First-principles data

The reaction OH* + phenol → OPh* + H2O on amorphous SiO2 with 4.1 OH per nm² (1.45 nm² cell, gas at 10 Pa) was studied in transition-state theory on rev-vdW-DF2//r2SCAN+rVV10 (remark: not checked against measurements; one patch of a glass that a learned potential made; the slab has a lower form), where its −kB d ln k_des/d(1/T) of the gaseous product at 250 °C equals 0.42 eV and its decadic logarithm of the rate constant for release of the gaseous product from the surface in s⁻¹ at 250 °C equals 11.6.
A full inhibitor layer of aniline (bound by aniline + OH* → C6H6N* + H2O) on amorphous Ta2O5 surface bearing 4.7 OH groups per nm² (1.27 nm² cell, 3.9 molecules per nm²) was studied in rev-vdW-DF2//r2SCAN+rVV10 (remark: r2SCAN+rVV10 missed its lab check on layers' densities and losses; one patch of a glass that a learned potential made; the full layer is unfavourable at 200 °C and 100 Pa; the slab has a lower form), where its mean reaction energy per molecule equals 0.15 eV and its adsorption reaction energy of the weakest-bound molecule in the layer (negative = exothermic) equals 0.34 eV.
Within ωB97M(2)//PBE0-D3(BJ), the gas-phase reaction MgCp2(SMe2) → MgCp2 + Me2S (remark: not checked against measurements) is found to have a BDE_298 of 13.5 kJ/mol.
A Zn atom (bonded to 5 O at 1.97 to 2.15 Å) in amorphous In-Ga-Zn oxide (In:Ga:Zn = 3:1:2) (defect-free, quenched sample 7) was studied in HSE06 on r2SCAN geometries (remark: such values missed their lab check; a learned potential made the glass), where its ⁶⁷Zn quadrupolar coupling constant C_Q equals -16.5 MHz.
Within rev-vdW-DF2//r2SCAN+rVV10, octafluorocyclobutane adsorbed on bare Cu2O(111) (coverage 0.81 per nm², intact) (remark: not checked against measurements; the surface is metastable, as it has a lower form) is found to have an adsorbate binding energy Eb (more negative = stronger binding) of -0.28 eV.
Within transition-state theory on rev-vdW-DF2//r2SCAN+rVV10, the reaction [C4H9S]* + Mo(PhEt)2 → [C4H9S]Mo(PhEt)* + PhEt (Mo(PhEt)2 = bis(ethylbenzene)molybdenum) at a full inhibitor layer of butanethiol (bound by BuSH → C4H9S* + ½ H2; 5.6 per nm²), less one molecule per cell, on clean TiN(100) surface (1.78 nm² cell, gas at 10 Pa) (remark: not checked against measurements; a product has no bond to the surface, and might desorb; a structure isn't fully relaxed; from a constrained structure, not a true saddle; its electronic state is in doubt; the reference layer relaxed to a lower form; with estimated vibrations) is found to have a log10 of the site-normalised net rate (s⁻¹) at 150 °C, parallel reactions not considered of -38.2, a log10 of the site-normalised net rate (s⁻¹) at 250 °C, parallel reactions not considered of -31.3 and a log10 of the site-normalised net rate (s⁻¹) at 350 °C, parallel reactions not considered of -26.5.
A substitutional F impurity at the O site in m-hafnium oxide (in its lowest form at each charge) was studied in r²SCAN (remark: not checked against measurements), where its defect relaxation volume in charge state +1 at EF = E_VBM equals -0.3 Å3, its ΔV_rel (q = +1, EF = EC) equals 0.6 Å3, its gradient of formation energy against tensile biaxial strain, (001) plane, charge +1, p-type limit (EF at VBM) equals 11 meV/% and its ∂E_form/∂ε for [100] uniaxial loading with free lateral relaxation, tensile strain positive, charge +1, Fermi energy at the VBM equals 30 meV/%.
A substitutional Ga impurity at the P site in zinc-blende indium phosphide (net spin 1 μB at charge -1 and 0 μB at charge -2) was studied in HSE (remark: such values missed their lab check), where its E(q = -1, Req of q = -2) − E(q = -1, Req of q = -1) equals 0.24 eV, its Huang–Rhys factor in charge state -1, starting from the geometry of charge state -2 equals 16, its effective vibrational quantum ħΩ at charge -1 along the generalized coordinate Q between charge states -1 and -2 equals 14 meV, its E(q = -2, Req of q = -1) − E(q = -2, Req of q = -2) equals 0.27 eV, its Huang–Rhys factor in charge state -2, starting from the geometry of charge state -1 equals 16 and its effective vibrational quantum ħΩ at charge -2 along the generalized coordinate Q between charge states -1 and -2 equals 16 meV.
Within a collision-limit estimate on CCSD(T)//PBE0-D3(BJ), the gas-phase reaction ReCp(CO)2(py) → ReCp(CO)2 + pyridine (py: pyridine) (remark: not checked against measurements) is found to have a log10 of an upper bound on the high-pressure rate constant in s⁻¹ at 200 °C of -2.4, a log10 of an upper bound on the high-pressure rate constant in s⁻¹ at 300 °C of 1.3 and a log10 of an upper bound on the high-pressure rate constant in s⁻¹ at 400 °C of 3.9.
The cell's unreacted O-H bonds (16, held in place) around the step O-H* + SiMe3Cl → O-SiMe3* + HCl on hydroxylated α-Al2O3(0001) (15.3 bridging OH/nm²) (1.4 nm² cell) was studied in PBEsol Born charges (remark: not checked against measurements; rough, from few k-points), where its combined infrared band strength of their stretches prior to the step, for polarisation normal to the surface equals 97 km/mol.
Within DD-PBE0 on HSE06 geometries, an O vacancy next to a substitutional Mg impurity at the Ga site in β-gallium oxide (charge 0, spin 1/2, on the O site with 3 Ga at a mean 1.91 Å and the Ga site with 6 O at a mean 2.00 Å, about C1 symmetry, nucleus: Mg with 5 O at 1.96 to 2.11 Å, part of the defect, 3.45 Å from the atom with the most spin) (remark: this charge is never the stable one) is found to have a ²⁵Mg quadrupolar coupling constant CQ of 13.0 MHz and a N↑ − N↓ in the atom's Voronoi cell of 0.059 electrons.
A free-standing wire, 1.07 nm across and running along [100], of cubic gold (Fm-3m) (21 atoms per repeat, 300 K, current along the wire) was studied in RPBE on rescaled r2SCAN geometries (remark: not checked against measurements), where its ballistic conductance Gb equals 10.7 G₀, its Sharvin conductance per unit area equals 0.896 ×10¹⁵ S/m², its conductance per unit cross section relative to bulk in the ballistic limit equals 1.07 and its (σ/τ)/(σ/τ)_bulk at equal constant τ equals 0.917.